{"formula": "AlCe2Rh3", "sg": "R-3m, rhombohedral", "case": "constrained to the La2Rh3Al lattice", "xc": "DFT (PBEsol)", "density of states within about 0.2 eV of the Fermi level [states/eV per atom]": 1.714, "spin polarisation near the Fermi level [%]": 31.67, "shear modulus (Hill average) [GPa]": 36.30, "Young's modulus (Hill average) [GPa]": 97.60, "elastic constant C11 [GPa]": 179.5, "elastic constant C12 [GPa]": 38.64}
{"formula": "C10H18Br2N4S2Sn", "sg": "P-1, triclinic", "case": "at 2 gigapascals", "xc": "rVV10", "lowest optical phonon at the zone centre (negative if imaginary) [cm⁻¹]": 47.43}
{"formula": "R-niobia", "case": "-1% (010) biaxial strain", "xc": "TASK", "mean electron mass [m_e]": 0.64, "lab value": "Nb2O5 (α): electron mass = 4 m_e (oxygen-deficient, n-type, Seebeck effect)"}
{"formula": "TaTi2", "sg": "Fd-3m, cubic", "xc": "PET-OMat-S (machine-learned potential)", "lowest optical phonon at the zone centre (negative if imaginary) [cm⁻¹]": -97.33}